Crystal; Space group; System; Method; Remark; Result
KMg4Sb3; P4/mmm; at 2 GPa; MACE-MPA-0 (machine-learned potential); -; min. optical phonon freq. at Γ (imag. as negative) 47.72 cm⁻¹
tetragonal ordered Sn0.75Ge0.25O2; No. 115; at p = 2.5 GPa; GGA-PBEsol; -; "min. optical phonon freq. at Γ (imag. as negative) 50.13 cm⁻¹; mean electronic dielectric constant ε_∞ 4.199; long-wavelength refractive index n_∞ averaged over polarisation directions 2.049; extraordinary minus ordinary refractive index 0.012"
orthorhombic Li2PbSSe2; No. 36; -; PBE0-1/3; -; min. optical phonon freq. at Γ (imag. as negative) 42.49 cm⁻¹
GeN2; Pa-3; on the lattice of SiN2; LDA; -; min. optical phonon freq. at Γ (imag. as negative) 248.6 cm⁻¹
tetragonal Ag-In-Sn compound AgInSn2; No. 123; -; PET-OMat-S (machine-learned potential); -; min. optical phonon freq. at Γ (imag. as negative) 42.20 cm⁻¹
trigonal Y2S2Te; No. 164; -; GGA-PBEsol; -; "min. optical phonon freq. at Γ (imag. as negative) 89.77 cm⁻¹; mean electronic dielectric constant ε_∞ 8.242; lattice thermal conductivity at 300 K, averaged over x, y and z 3.213 W/m-K; in-plane (⊥ c) lattice thermal conductivity at 300 K 2.919 W/m-K; κ_L along the c axis at 300 K 3.800 W/m-K; orientation-averaged phonon thermal conductivity at 300 K for isotopically pure material 3.244 W/m-K"
hexagonal Ni-Ag-Bi compound Ni3Ag2Bi; No. 187; -; SevenNet-0 (machine-learned potential); -; min. optical phonon freq. at Γ (imag. as negative) -34.96 cm⁻¹
tetragonal NiAg2Si (nickel silver silicide); No. 119; -; r²SCAN; doubtful: it relaxed to a cell whose proportions differ from the given one's by over 8%; min. optical phonon freq. at Γ (imag. as negative) 76.97 cm⁻¹